Computed values

[PBEsol] α-cristobalite SiO2(101) with 4.9 single silanols per nm², band of the O-H stretch of weakly hydrogen-bonded OH bonded to Si (the higher in wavenumber of 2 such; one mode per cell) at the reacting site after the step Mg-O-H* + HfCl4 → Mg-O-HfCl3* + HCl (earlier: MgCp2 binds at O-H and loses Cp as CpH, then H2O replaces the grafted group's Cp with OH, releasing CpH), 1.6 nm² cell (remark: such values missed their lab check in r2SCAN+rVV10; the product may have lower forms): harmonic vibrational frequency = 3646 cm^-1